DFT results

optB86b-vdW run on WMoS3Se (Pm), sheet, 1 layer finished: reciprocal of the direction-averaged inverse hole effective mass = 0.533 m0
PET-OMat-S (machine-learned potential) run on AlGa2P3 (100) (Imm2, orthorhombic), slab thickness = 5.8 Å finished: surface energy γ = 0.8 J/m2
DFT (PBEsol) run on GeSb2SeTe3, neutral missing antimony atom (v_Sb) (next to 3 Se and 3 Te) in a sheet, supercell size: 28 atoms (remark: doubtful) finished: vacuum work function = 4.9 eV
DFT (PBEsol) run on HfSnS4 (C2/m), sheet, 2 layers finished: ionization potential (IP) = 6.6 eV
MACE-MPA-0 (machine-learned potential) run on TaFePbSnO6 (F-43m, cubic) (remark: not the ground state) finished: frequency of the highest optical mode at Γ in the computed cell = 762.9 cm-1
DFT (PBE) run on orthorhombic ZnSiN2 (100) (Pna21, orthorhombic), slab thickness = 13.1 Å finished: E_vac − E_CBM = 3.4 eV
PBE+D3(BJ) run on ordered W0.5Mo0.5S1.5Te0.5 (P3m1, trigonal), antimony replacing tellurium (Sb_Te), substitution level 1/4 finished: a = 3.212 Å, lattice parameter c = 12.51 Å, mean dopant–neighbour distance over the 3 closest atoms = 2.806 Å, ΔV_atom/V_atom = -0.832 %
PBE+D3(BJ) run on ScSbSeTe2 (R3m, rhombohedral), two-dimensional structure, 2 monolayers finished: cleaving energy = 0.6 J/m2
DFT (PBEsol) run on Bi7Sb (R-3m, rhombohedral), dopants far apart (remark: doubtful) finished: electronic DOS in a window of about ±0.4 eV centered on the Fermi energy = 0.218 states/eV per atom
DFT (PBE) run on ordered Sn0.125Si0.875 (P-43m, cubic) finished: E_f = 0.1 eV per atom
HSEsol run on rutile HfO2 finished: calculated band gap = 5.4 eV; vs expt.: HfO2 (monoclinic, P21/c): band gap 5.8 eV
DFT (PBEsol) run on ordered W0.5Mo0.5Se2, two-dimensional structure finished: ionization potential (IP) = 5.3 eV
DFT (PBEsol) run on IrTi3Si4 (Pm, monoclinic) finished: electronic DOS in a window of about ±0.4 eV centered on the Fermi energy = 0.560 states/eV per atom
DFT (PBEsol) run on AsI3, Cd substituting for As in a sheet, 1 in 8 (remark: doubtful: the moment doesn't fit the electron count, so bands are partly filled on this k-mesh) finished: total magnetic moment per cell = 0.637 μ_B, largest atomic spin magnetic moment = 0.021 μ_B
DFT (PBE) run on wurtzite InP (10-10) (P63mc, hexagonal), slab thickness = 14.5 Å finished: E_vac − E_CBM = 4.3 eV; vs expt.: InP (cubic, F-43m): electron affinity 4.4 eV
RPBE run on CuPt-ordered InSb0.5As0.5 (11-20), slab thickness = 6.8 Å finished: E_vac − E_CBM = 4.1 eV
DFT (PBEsol) run on RhMg, (110) surface slab, ~11 Å thick, outermost Rh replaced by Ni (remark: doubtful) finished: electronic DOS in a window of about ±0.2 eV centered on the Fermi energy = 0.578 states/eV per atom
DFT (PBEsol) run on AlInO3 (C2/m, monoclinic) finished: me* = 0.29 m0
MACE-MPA-0 (machine-learned potential) run on MnAs (001) (Pnma, orthorhombic), slab thickness = 6.0 Å (remark: doubtful) finished: surface energy γ = 0.9 J/m2
r2SCAN meta-GGA run on MnMgO3 ilmenite, neutral interstitial manganese (Mn_i), supercell size: 40 atoms finished: total magnetic moment per cell = 4.999 μ_B, largest atomic spin magnetic moment = 3.353 μ_B
HSE06@PBE run on SnSi5 (11-20) (P3m1, trigonal), 4.0 Å film with H-terminated surfaces finished: E_vac − E_CBM = 2.8 eV
r2SCAN meta-GGA run on ordered Ge0.5Si0.5O2 (100) (C2/m, monoclinic), slab thickness = 13.1 Å finished: E_vac − E_CBM = 5.5 eV
PET-MAD-S 1.6 (machine-learned potential) run on Ga3P2Sb (P3m1, trigonal), sulfur replacing phosphorus (S_P) (site 4 of 4), substitution level 1/12 finished: ΔE_sub = 0.1 eV
PET-OMat-S (machine-learned potential) run on PdNiGeSi (Pmc21) finished: cell volume per atom = 14 Å³ per atom